Computed values

Task: estimate the optB88-vdW//rev-vdW-DF2 result for the reaction Rh(EtCp)(chd)* + O* → Rh(cyclo[CH2CHCHCHCHCH])(EtCp)* + OH* on Rh(211) precovered with 7.9 O per nm² (1.78 nm² cell, chd: 1,3-cyclohexadiene) (remark: the same calculation in rev-vdW-DF2 missed its lab check on clean surfaces' barriers; the surface itself rearranges; the layer rearranges into a higher form than its reference, and a lower one may exist; the barrier may be too low, as DFT didn't follow the whole path; the clean surface's cell may differ in width).
Answer: change in transition-state energy from the clean surface, with both energies relative to the gas 1.82 eV